Within LDA, Pr-doped, O-deficient tetragonal HfO2 (P42/nmc) with Pr on 12.5% of cation sites and compensating vacancies on 3.12% of O sites (zero pressure, one Hf28Pr4O62 SQS) (remark: not checked against measurements; the cell is held, and may deform if free) is found to have a mean optical permittivity of 5.13. polar orthorhombic (Pca21) ZrO2 with Sc on 3.12% of the cation sites and Nb on 3.12% of the cation sites (stress-free, one quasi-random Zr30ScNbO64 cell) was studied in LDA (remark: not checked against measurements), where its mean optical permittivity equals 5.55. monoclinic (P21/c) Hf0.5Zr0.5O2 (stress-free, one quasi-random Hf16Zr16O64 cell) was studied in HSE06 (remark: not checked against measurements), where its mean optical permittivity equals 4.39. Pca21-phase ZrO2 doped with 6.25% Y and 6.25% Ga (cation-site basis) and containing 3.12% compensating O vacancies (O-site basis) (zero pressure, one Zr28Y2Ga2O62 SQS) was studied in r2SCAN (remark: not checked against measurements; the polar phase is strongly distorted), where its mean optical permittivity equals 4.87. Hf0.5Zr0.5O2, tetragonal, S.G. P42/nmc, cation sites 12.5% Sc and 12.5% Nb (zero pressure, one Hf12Zr12Sc4Nb4O64 SQS) was studied in LDA (remark: not checked against measurements), where its mean optical permittivity equals 5.55. Within r2SCAN+rVV10, tetragonal (P42/nmc) HfO2 with Ba on 3.12% of the cation sites and compensating vacancies on 1.56% of the O sites (clamped to the polar phase's (001) plane at -1% biaxial strain, in its own lowest orientation, one quasi-random Hf31BaO63 cell) (remark: not checked against measurements; the tetragonal cell is distorted, and is tetragonal only on average) is found to have a mean optical permittivity of 4.74. Within LDA, Sc-doped, O-deficient tetragonal Hf0.5Zr0.5O2 (P42/nmc) with Sc on 6.25% of cation sites and compensating vacancies on 1.56% of O sites (in-plane cell vectors of the polar phase's (111) plane scaled by +3% biaxial strain, own orientation of lowest energy, one special quasi-random Hf15Zr15Sc2O63 cell) (remark: not checked against measurements; the tetragonal cell is distorted, and is tetragonal only on average) is found to have a mean optical permittivity of 5.26. Pca2₁ HfO2 with 6.25% Sr on cation sites, compensated by vacancies on 3.12% of O sites (zero pressure, one Hf30Sr2O62 SQS) was studied in LDA (remark: not checked against measurements), where its mean optical permittivity equals 5.04.